First-principles data

CaSnSe2 (No. 141), (103) surface
functional: r2SCAN+rVV10
surface energy γ: 0.5 J m⁻²

RbNa2Bi (Pmmn), (012) surface
functional: r2SCAN+rVV10
remark: perhaps lowered by a distortion
surface energy γ: 0.3 J m⁻²

In31TcTe16Se32 (Cm), (110) surface
functional: r2SCAN+rVV10
remark: may be polar
surface energy γ: 0.5 J m⁻²

Fe5Ga3Ge2 (No. 63), (023) surface
functional: r2SCAN meta-GGA
surface energy γ: 1.4 J m⁻²

Ag3Sn4Se8 (No. 12), (31-1) surface
functional: r2SCAN+rVV10
surface energy γ: 0.5 J m⁻²

Th2S3 (No. 62), (301) surface
functional: r2SCAN meta-GGA
surface energy γ: 0.9 J m⁻²

Mg4Te3S (Pmn21), (110) surface
functional: r2SCAN+rVV10
surface energy γ: 0.5 J m⁻²

Mg15Cd8ZnTe8Se16 (No. 1), (010) surface
functional: r2SCAN meta-GGA
surface energy γ: 0.3 J m⁻²